Computed values

crystal; space group; functional; VB1–VB2 splitting [eV]
Ba₄BiTe₂Cl; No. 139; r²SCAN+rVV10; 0.00
AgGa₅Te₈; No. 5; r²SCAN+rVV10; 0.05
ZnGa2Se2S2; C2; DFT-r2SCAN; 0.08
C18H18Cl2F4N2Pd; P-1; r²SCAN+rVV10; 0.01
KTmSe₂; No. 166; r²SCAN+rVV10; 0.00
NaBa₄B₁₀O₁₈BrF₂; No. 14; DFT-r2SCAN; 0.00
ordered MoTe₀.₅S₁.₅; No. 156; r²SCAN+rVV10; 0.69
ordered Ba₀.₅Ca₀.₅ZrO₃; No. 123; DFT-r2SCAN; 0.00
KNi(N2HS2)(CN)2; P21/c; r²SCAN+rVV10; 0.00
barium titanium germanate; No. 100; DFT-r2SCAN; 0.00
KLiCeSe3; P21/m; r²SCAN+rVV10; 0.07
Cu₃GaAl₂Se₆; No. 5; DFT-r2SCAN; 0.06
TlAlF4; C2/c; DFT-r2SCAN; 0.00
disodium cyanamide; No. 12; DFT-r2SCAN; 0.10
magnesium aluminate; No. 63; DFT-r2SCAN; 0.00
zinc pertechnetate; No. 164; r²SCAN+rVV10; 0.00